First-principles data

With r2SCAN+rVV10, we obtain for Cu2Ge2Te3 [Cm] a formation energy from the elements of -0.07 eV per atom.
Calculations on Sr5Ga3TiTa3O18 [P3] with r2SCAN meta-GGA yield a formation energy from the elements of -2.99 eV per atom.